First-principles data

When an O atom (bonded to 1 In and 2 Ga; 2.35 Å from the defect) at interstitial H (charge -1; as a hydroxyl; nearest metals Zn at 2.7 Å, In at 2.7 Å, In at 3.1 Å, Zn at 3.2 Å and Ga at 3.3 Å) in amorphous In-Ga-Zn oxide (In:Ga:Zn = 1:4:1) is calculated with r²SCAN (remark: not checked against measurements; a learned potential made the glass; metals trap two of the electrons, and in HSE06 such forms are almost never as stable as charge +1; without the cell's charged background, about 0.2 eV higher per unit of positive charge; with the core hole its sign may differ), the initial-state O 1s binding energy relative to the average for oxygen in the defect-free film is -0.43 eV and the initial-state ΔBE(O 1s) vs. the same atom without the defect is 0.23 eV. When an O atom (neighbours Ga at 1.84 Å (which has 4 O), Ga at 1.88 Å (4 O), Ga at 2.00 Å (6 O)) in a-InGaO (In:Ga = 1:2) (undefected host, quenched structure no. 8) is calculated with r²SCAN (remark: not checked against measurements; a learned potential made the glass), the initial-state O 1s binding energy relative to the average for oxygen in the defect-free film is 0.29 eV. When an O atom (bonded to 1 In and 2 Ga; 3.37 Å from the defect) at an O vacancy holding one H (charge +1; as H on metal; the missing O was bonded to 2 Ga and 1 Zn; nearest metals Ga at 1.8 Å, Zn at 2.2 Å, Ga at 2.9 Å, Zn at 3.1 Å and Zn at 3.2 Å) in amorphous In-Ga-Zn oxide (In:Ga:Zn = 1:1:2) is calculated with r²SCAN (remark: not checked against measurements; a learned potential made the glass; includes a lasting rearrangement of the glass; without the cell's charged background, about 0.2 eV higher per unit of positive charge; with the core hole its sign may differ), the initial-state O 1s binding energy relative to the average for oxygen in the defect-free film is 0.85 eV and the initial-state ΔBE(O 1s) vs. the same atom without the defect is 0.07 eV. When an O atom (bonded to 2 In and 2 Ga; 2.91 Å from the defect) at interstitial H (charge +1; as a hydroxyl; nearest metals Ga at 2.4 Å, Zn at 2.4 Å, Zn at 2.7 Å, In at 3.0 Å and In at 3.2 Å) in amorphous 3:1:1 indium-gallium-zinc oxide is calculated with r²SCAN (remark: not checked against measurements; a learned potential made the glass; without the cell's charged background, about 0.2 eV higher per unit of positive charge; with the core hole its sign may differ), the initial-state O 1s binding energy relative to the average for oxygen in the defect-free film is -0.15 eV and the initial-state ΔBE(O 1s) vs. the same atom without the defect is 0.22 eV. We ran r²SCAN on an O atom (bonded to 1 In and 2 Ga; 2.49 Å from the defect) at an O vacancy with one H 3.9 Å away (charge -1; as H on metal; the missing O was bonded to 1 In, 2 Ga and 1 Zn; the metals nearest to the vacant site are Ga at 1.8 Å, In at 2.0 Å, In at 2.2 Å, Zn at 2.5 Å and In at 3.2 Å) in amorphous 1:2:1 indium-gallium-zinc oxide (remark: not checked against measurements; a learned potential made the glass; the structure isn't a minimum in HSE06; metals trap two of the electrons, and in HSE06 such forms are almost never as stable as charge +1; without the cell's charged background, about 0.2 eV higher per unit of positive charge; with the core hole its sign may differ) and found that its initial-state O 1s binding energy relative to the average for oxygen in the defect-free film is -0.56 eV and its initial-state ΔBE(O 1s) vs. the same atom without the defect is -0.21 eV. When an O atom (bonded to 2 In, 1 Ga and 1 Zn; 3.20 Å from the defect) at an O vacancy holding one H (charge -1; as H on metal; the missing O was bonded to 1 Ga and 3 Zn; nearest metals Zn at 1.6 Å, Zn at 1.8 Å, Ga at 1.9 Å, Zn at 2.0 Å and In at 3.4 Å) in amorphous InGaZnO4 is calculated with r²SCAN (remark: not checked against measurements; a learned potential made the glass; metals trap two of the electrons, and in HSE06 such forms are almost never as stable as charge +1; without the cell's charged background, about 0.2 eV higher per unit of positive charge; with the core hole its sign may differ), the initial-state O 1s binding energy relative to the average for oxygen in the defect-free film is -0.31 eV and the initial-state ΔBE(O 1s) vs. the same atom without the defect is 0.02 eV. We ran r²SCAN on an O atom (bonded to 1 In, 1 Ga and 1 Zn; 2.99 Å from the defect) at an O vacancy holding one H (charge +1; as H on metal; the missing O was bonded to 1 In and 2 Zn; nearest metals Zn at 1.7 Å, Zn at 1.7 Å, Zn at 2.8 Å, In at 3.0 Å and In at 3.3 Å) in amorphous In-Ga-Zn oxide (In:Ga:Zn = 1:1:4) (remark: not checked against measurements; a learned potential made the glass; includes a lasting rearrangement of the glass; without the cell's charged background, about 0.2 eV higher per unit of positive charge; with the core hole its sign may differ) and found that its initial-state O 1s binding energy relative to the average for oxygen in the defect-free film is -0.63 eV and its initial-state ΔBE(O 1s) vs. the same atom without the defect is -0.41 eV. We ran r²SCAN on an O atom (bonded to 2 In and 2 Ga; 3.33 Å from the defect) at an O vacancy with one H 6.0 Å away (charge -1; as H on metal; the missing O was bonded to 1 In and 2 Ga; the metals nearest to the vacant site are In at 2.0 Å, Zn at 2.3 Å, Ga at 2.5 Å, Ga at 3.0 Å and In at 3.1 Å) in amorphous 2:3:1 indium-gallium-zinc oxide (remark: not checked against measurements; a learned potential made the glass; it may ionize in a larger cell; metals trap two of the electrons, and in HSE06 such forms are almost never as stable as charge +1; without the cell's charged background, about 0.2 eV higher per unit of positive charge; with the core hole its sign may differ) and found that its initial-state O 1s binding energy relative to the average for oxygen in the defect-free film is -0.11 eV and its initial-state ΔBE(O 1s) vs. the same atom without the defect is -0.06 eV. When an O atom (bonded to 1 In and 3 Zn; 3.53 Å from the defect) at interstitial H (charge +1; as a hydroxyl; nearest metals Zn at 2.4 Å, Zn at 2.5 Å, In at 2.6 Å, Zn at 2.6 Å and Zn at 3.0 Å) in amorphous In-Zn oxide (In:Zn = 2:1) is calculated with r²SCAN (remark: not checked against measurements; a learned potential made the glass; without the cell's charged background, about 0.2 eV higher per unit of positive charge; with the core hole its sign may differ), the initial-state O 1s binding energy relative to the average for oxygen in the defect-free film is -0.10 eV and the initial-state ΔBE(O 1s) vs. the same atom without the defect is -0.02 eV. When an O atom (bonded to 1 Ga and 2 Zn; 3.26 Å from the defect) at an O vacancy (charge 0; the missing O was bonded to 2 In and 1 Zn; nearest metals In at 1.8 Å, Zn at 2.0 Å, In at 2.1 Å, In at 3.5 Å and Ga at 3.5 Å) in amorphous 4:2:3 indium-gallium-zinc oxide is calculated with r²SCAN (remark: not checked against measurements; a learned potential made the glass; with the core hole its sign may differ), the initial-state O 1s binding energy relative to the average for oxygen in the defect-free film is -0.21 eV and the initial-state ΔBE(O 1s) vs. the same atom without the defect is 0.20 eV. We ran r²SCAN on an O atom (bonded to 4 In; 2.34 Å from the defect) at interstitial H (charge +1; as a hydroxyl; nearest metals In at 2.5 Å, In at 2.6 Å, In at 2.6 Å, In at 3.0 Å and In at 3.4 Å) in In2O3 (amorphous) (remark: not checked against measurements; a learned potential made the glass; without the cell's charged background, about 0.2 eV higher per unit of positive charge; with the core hole its sign may differ) and found that its initial-state O 1s binding energy relative to the average for oxygen in the defect-free film is 0.02 eV and its initial-state ΔBE(O 1s) vs. the same atom without the defect is 0.16 eV. We ran r²SCAN on an O atom (bonded to 1 In and 2 Zn; 2.92 Å from the defect) at an O vacancy holding one H (charge -1; as H on metal; the missing O was bonded to 1 In, 1 Ga and 2 Zn; nearest metals Ga at 1.8 Å, Zn at 1.8 Å, In at 2.4 Å, Zn at 2.4 Å and Ga at 2.6 Å) in amorphous In-Ga-Zn oxide (In:Ga:Zn = 3:2:1) (remark: not checked against measurements; a learned potential made the glass; it may ionize in a larger cell; metals trap two of the electrons, and in HSE06 such forms are almost never as stable as charge +1; without the cell's charged background, about 0.2 eV higher per unit of positive charge; with the core hole its sign may differ) and found that its initial-state O 1s binding energy relative to the average for oxygen in the defect-free film is -0.34 eV and its initial-state ΔBE(O 1s) vs. the same atom without the defect is -0.05 eV. When an O atom (bonded to 3 In; 2.79 Å from the defect) at an O vacancy holding two H (charge +2; as one H on metal and a hydroxyl; the missing O was bonded to 4 In; nearest metals In at 2.1 Å, In at 2.3 Å, In at 2.5 Å, In at 2.6 Å and Ga at 3.3 Å) in amorphous 4:1:1 indium-gallium-zinc oxide is calculated with r²SCAN (remark: not checked against measurements; a learned potential made the glass; without the cell's charged background, about 0.2 eV higher per unit of positive charge; with the core hole its sign may differ), the initial-state O 1s binding energy relative to the average for oxygen in the defect-free film is -0.09 eV and the initial-state ΔBE(O 1s) vs. the same atom without the defect is 0.60 eV. When an O atom (bonded to 3 In; 2.72 Å from the defect) at interstitial H (charge +1; as a hydroxyl; nearest metals Ga at 2.4 Å, In at 2.6 Å, Ga at 2.7 Å, In at 2.7 Å and Ga at 2.8 Å) in amorphous In-Ga oxide (In:Ga = 2:1) is calculated with r²SCAN (remark: not checked against measurements; a learned potential made the glass; without the cell's charged background, about 0.2 eV higher per unit of positive charge; with the core hole its sign may differ), the initial-state O 1s binding energy relative to the average for oxygen in the defect-free film is 0.06 eV and the initial-state ΔBE(O 1s) vs. the same atom without the defect is 0.17 eV. We ran r²SCAN on an O atom (bonded to 2 In and 1 Ga; 3.48 Å from the defect) at an O vacancy (charge +2; the missing O was bonded to 3 Ga; nearest metals Ga at 2.2 Å, Ga at 2.2 Å, Ga at 2.8 Å, Ga at 2.9 Å and Ga at 3.5 Å) in amorphous In-Ga oxide (In:Ga = 1:1) (remark: not checked against measurements; a learned potential made the glass; without the cell's charged background, about 0.2 eV higher per unit of positive charge; with the core hole its sign may differ) and found that its initial-state O 1s binding energy relative to the average for oxygen in the defect-free film is -0.07 eV and its initial-state ΔBE(O 1s) vs. the same atom without the defect is -0.01 eV. When an O atom (bonded to 3 In and 1 Zn; 2.31 Å from the defect) at interstitial H (charge -1; as H on metal; nearest metals In at 1.8 Å, In at 2.2 Å, In at 2.8 Å, In at 3.0 Å and In at 3.3 Å) in amorphous In-Zn oxide (In:Zn = 5:1) is calculated with r²SCAN (remark: not checked against measurements; a learned potential made the glass; the structure isn't a minimum in HSE06; usually not the lowest form at this charge; without the cell's charged background, about 0.2 eV higher per unit of positive charge; with the core hole its sign may differ), the initial-state O 1s binding energy relative to the average for oxygen in the defect-free film is -0.27 eV and the initial-state ΔBE(O 1s) vs. the same atom without the defect is -0.11 eV. When an O atom (bonded to 2 In and 2 Zn; 2.96 Å from the defect) at an O vacancy with one H 2.0 Å away (charge -1; as H on metal; the missing O was bonded to 3 In and 1 Zn; the metals nearest to the vacant site are Zn at 1.5 Å, In at 2.0 Å, In at 2.3 Å, In at 2.8 Å and In at 3.0 Å) in amorphous In-Zn oxide (In:Zn = 1:1) is calculated with r²SCAN (remark: not checked against measurements; a learned potential made the glass; it may ionize in a larger cell; metals trap two of the electrons, and in HSE06 such forms are almost never as stable as charge +1; without the cell's charged background, about 0.2 eV higher per unit of positive charge; with the core hole its sign may differ), the initial-state O 1s binding energy relative to the average for oxygen in the defect-free film is -0.19 eV and the initial-state ΔBE(O 1s) vs. the same atom without the defect is -0.06 eV. We ran r²SCAN on an O atom (bonded to 2 In and 2 Zn; 3.28 Å from the defect) at an O vacancy with one H 2.2 Å away (charge -1; as H on metal; the missing O was bonded to 1 In and 3 Zn; the metals nearest to the vacant site are Zn at 1.6 Å, In at 1.9 Å, Zn at 2.1 Å, Zn at 2.2 Å and Zn at 3.2 Å) in amorphous In-Zn oxide (In:Zn = 1:3) (remark: not checked against measurements; a learned potential made the glass; the structure isn't a minimum in HSE06; it may ionize in a larger cell; metals trap two of the electrons, and in HSE06 such forms are almost never as stable as charge +1; without the cell's charged background, about 0.2 eV higher per unit of positive charge; with the core hole its sign may differ) and found that its initial-state O 1s binding energy relative to the average for oxygen in the defect-free film is -0.21 eV and its initial-state ΔBE(O 1s) vs. the same atom without the defect is -0.20 eV. We ran r²SCAN on an O atom (bonded to 2 Ga and 1 Zn; 2.54 Å from the defect) at interstitial H (charge -1; as H on metal; nearest metals Ga at 1.5 Å, Zn at 2.4 Å, Ga at 2.5 Å, Ga at 2.9 Å and Ga at 3.3 Å) in amorphous Ga-Zn oxide (Ga:Zn = 2:1) (remark: not checked against measurements; a learned potential made the glass; usually not the lowest form at this charge; without the cell's charged background, about 0.2 eV higher per unit of positive charge; with the core hole its sign may differ) and found that its initial-state O 1s binding energy relative to the average for oxygen in the defect-free film is 0.03 eV and its initial-state ΔBE(O 1s) vs. the same atom without the defect is -0.16 eV. When an O atom (of a hydroxyl; neighbours Ga at 1.98 Å (which has 4 O), In at 2.24 Å (5 O), In at 2.31 Å (6 O); H at 1.031 Å; 1.03 Å from the defect) at interstitial H (charge +1; as a hydroxyl; nearest metals In at 2.6 Å, In at 2.7 Å, Ga at 2.7 Å, In at 2.8 Å and In at 3.0 Å) in amorphous In-Ga-Zn oxide (In:Ga:Zn = 2:1:2) is calculated with r²SCAN (remark: not checked against measurements; a learned potential made the glass; without the cell's charged background, about 0.2 eV higher per unit of positive charge; with the core hole its sign may differ), the initial-state O 1s binding energy relative to the average for oxygen in the defect-free film is 0.79 eV and the initial-state ΔBE(O 1s) vs. the same atom without the defect is 0.78 eV. When an O atom (bonded to 4 In; 3.04 Å from the defect) at an O vacancy (charge 0; the missing O was bonded to 2 In and 1 Ga; nearest metals Ga at 1.5 Å, In at 1.6 Å, In at 2.3 Å, In at 3.2 Å and In at 3.5 Å) in amorphous 10:1:1 indium-gallium-zinc oxide is calculated with r²SCAN (remark: not checked against measurements; a learned potential made the glass; with the core hole its sign may differ), the initial-state O 1s binding energy relative to the average for oxygen in the defect-free film is 0.58 eV and the initial-state ΔBE(O 1s) vs. the same atom without the defect is 0.17 eV. When an O atom (bonded to 2 Ga and 1 Zn; 3.14 Å from the defect) at interstitial H (charge +1; as a hydroxyl; nearest metals Ga at 2.4 Å, Ga at 2.4 Å, Ga at 2.8 Å, Zn at 2.9 Å and Ga at 3.0 Å) in a-GaZnO (Ga:Zn = 5:1) is calculated with r²SCAN (remark: not checked against measurements; a learned potential made the glass; without the cell's charged background, about 0.2 eV higher per unit of positive charge; with the core hole its sign may differ), the initial-state O 1s binding energy relative to the average for oxygen in the defect-free film is 0.15 eV and the initial-state ΔBE(O 1s) vs. the same atom without the defect is 0.08 eV. We ran r²SCAN on an O atom (bonded to 1 Ga and 3 Zn; 3.16 Å from the defect) at an O vacancy (charge +2; the missing O was bonded to 2 Ga and 1 Zn; nearest metals Ga at 2.0 Å, Zn at 2.5 Å, Zn at 3.1 Å, Ga at 3.2 Å and Zn at 3.4 Å) in amorphous 1:3:6 indium-gallium-zinc oxide (remark: not checked against measurements; a learned potential made the glass; includes a lasting rearrangement of the glass; without the cell's charged background, about 0.2 eV higher per unit of positive charge; with the core hole its sign may differ) and found that its initial-state O 1s binding energy relative to the average for oxygen in the defect-free film is 0.77 eV and its initial-state ΔBE(O 1s) vs. the same atom without the defect is 0.38 eV. We ran r²SCAN on an O atom (bonded to 2 Ga and 1 Zn; 2.28 Å from the defect) at an O vacancy with one H 2.2 Å away (charge -1; as H on metal; the missing O was bonded to 1 Ga and 3 Zn; the metals nearest to the vacant site are Zn at 1.5 Å, Zn at 1.9 Å, Zn at 2.1 Å, Ga at 2.3 Å and Ga at 3.4 Å) in a-GaZnO (Ga:Zn = 1:1) (remark: not checked against measurements; a learned potential made the glass; the structure isn't a minimum in HSE06; metals trap two of the electrons; without the cell's charged background, about 0.2 eV higher per unit of positive charge; with the core hole its sign may differ) and found that its initial-state O 1s binding energy relative to the average for oxygen in the defect-free film is 0.10 eV and its initial-state ΔBE(O 1s) vs. the same atom without the defect is 0.63 eV. When an O atom (bonded to 2 In and 1 Ga; 3.27 Å from the defect) at an O vacancy (charge +2; the missing O was bonded to 3 In and 1 Ga; nearest metals In at 2.1 Å, Ga at 2.4 Å, In at 2.5 Å, In at 2.7 Å and Ga at 3.3 Å) in amorphous In-Ga oxide (In:Ga = 3:1) is calculated with r²SCAN (remark: not checked against measurements; a learned potential made the glass; without the cell's charged background, about 0.2 eV higher per unit of positive charge; with the core hole its sign may differ), the initial-state O 1s binding energy relative to the average for oxygen in the defect-free film is 0.26 eV and the initial-state ΔBE(O 1s) vs. the same atom without the defect is 0.21 eV. When an O atom (bonded to 3 Ga; 2.52 Å from the defect) at interstitial H (charge +1; as a hydroxyl; nearest metals Ga at 2.3 Å, In at 2.4 Å, Ga at 2.5 Å, In at 2.7 Å and Ga at 2.8 Å) in a-InGaO (In:Ga = 1:5) is calculated with r²SCAN (remark: not checked against measurements; a learned potential made the glass; without the cell's charged background, about 0.2 eV higher per unit of positive charge; with the core hole its sign may differ), the initial-state O 1s binding energy relative to the average for oxygen in the defect-free film is 0.29 eV and the initial-state ΔBE(O 1s) vs. the same atom without the defect is 0.21 eV. We ran r²SCAN on an O atom (bonded to 3 Ga; 3.81 Å from the defect) at an O vacancy holding two H (charge +2; as one H on metal and a hydroxyl; the missing O was bonded to 3 Ga; nearest metals Ga at 1.8 Å, Ga at 1.9 Å, Ga at 2.3 Å, Ga at 3.0 Å and Ga at 3.7 Å) in Ga2O3 (amorphous) (remark: not checked against measurements; a learned potential made the glass; without the cell's charged background, about 0.2 eV higher per unit of positive charge; with the core hole its sign may differ) and found that its initial-state O 1s binding energy relative to the average for oxygen in the defect-free film is 0.46 eV and its initial-state ΔBE(O 1s) vs. the same atom without the defect is -0.07 eV. We ran r²SCAN on an O atom (bonded to 4 Zn; 2.97 Å from the defect) at an O vacancy holding two H (charge +2; as one H on metal and a hydroxyl; the missing O was bonded to 2 In and 2 Zn; nearest metals Zn at 1.8 Å, In at 2.4 Å, In at 2.4 Å, Zn at 2.8 Å and Zn at 3.6 Å) in amorphous In-Zn oxide (In:Zn = 1:5) (remark: not checked against measurements; a learned potential made the glass; without the cell's charged background, about 0.2 eV higher per unit of positive charge; with the core hole its sign may differ) and found that its initial-state O 1s binding energy relative to the average for oxygen in the defect-free film is 0.43 eV and its initial-state ΔBE(O 1s) vs. the same atom without the defect is 0.11 eV. When an O atom (bonded to 4 Zn; 2.77 Å from the defect) at an O vacancy holding two H (charge 0; as two H on metals; the missing O was bonded to 4 Zn; nearest metals Zn at 1.6 Å, Zn at 1.8 Å, Zn at 2.3 Å, Zn at 2.6 Å and Zn at 3.4 Å) in a-GaZnO (Ga:Zn = 1:2) is calculated with r²SCAN (remark: not checked against measurements; a learned potential made the glass; with the core hole its sign may differ), the initial-state O 1s binding energy relative to the average for oxygen in the defect-free film is 0.45 eV and the initial-state ΔBE(O 1s) vs. the same atom without the defect is 0.34 eV. We ran r²SCAN on an O atom (bonded to 1 In and 3 Zn; 3.30 Å from the defect) at interstitial H (charge -1; as a hydroxyl; nearest metals Zn at 2.5 Å, Zn at 2.6 Å, Zn at 2.6 Å, Ga at 2.7 Å and In at 2.7 Å) in amorphous 2:1:3 indium-gallium-zinc oxide (remark: not checked against measurements; a learned potential made the glass; it may ionize in a larger cell; metals trap two of the electrons, and in HSE06 such forms are almost never as stable as charge +1; without the cell's charged background, about 0.2 eV higher per unit of positive charge; with the core hole its sign may differ) and found that its initial-state O 1s binding energy relative to the average for oxygen in the defect-free film is -0.03 eV and its initial-state ΔBE(O 1s) vs. the same atom without the defect is -0.09 eV. When an O atom (bonded to 3 In; 3.95 Å from the defect) at interstitial H (charge -1; as a hydroxyl; nearest metals Zn at 2.4 Å, Zn at 2.4 Å, In at 2.6 Å, In at 2.7 Å and Ga at 3.1 Å) in amorphous In-Ga-Zn oxide (In:Ga:Zn = 5:1:6) is calculated with r²SCAN (remark: not checked against measurements; a learned potential made the glass; it may ionize in a larger cell; metals trap two of the electrons, and in HSE06 such forms are almost never as stable as charge +1; without the cell's charged background, about 0.2 eV higher per unit of positive charge; with the core hole its sign may differ), the initial-state O 1s binding energy relative to the average for oxygen in the defect-free film is -0.59 eV and the initial-state ΔBE(O 1s) vs. the same atom without the defect is 0.08 eV. We ran r²SCAN on an O atom (bonded to 1 Ga and 3 Zn; 3.39 Å from the defect) at interstitial H (charge -1; as a hydroxyl; nearest metals Zn at 2.2 Å, Zn at 2.3 Å, Zn at 2.3 Å, Zn at 2.4 Å and Zn at 2.5 Å) in amorphous Ga-Zn oxide (Ga:Zn = 1:5) (remark: not checked against measurements; a learned potential made the glass; it may ionize in a larger cell; metals trap two of the electrons, and in HSE06 such forms are almost never as stable as charge +1; without the cell's charged background, about 0.2 eV higher per unit of positive charge; with the core hole its sign may differ) and found that its initial-state O 1s binding energy relative to the average for oxygen in the defect-free film is 0.19 eV and its initial-state ΔBE(O 1s) vs. the same atom without the defect is -0.06 eV.